DFT results

CaAl2Se3S (space group Ccc2) / TPSS (remark: doubtful: it includes the strain energy of another functional's geometry) / excess enthalpy over a mechanical mixture of Cccm CaAl2Se4 and Cccm CaAl2S4: 7.857 meV/atom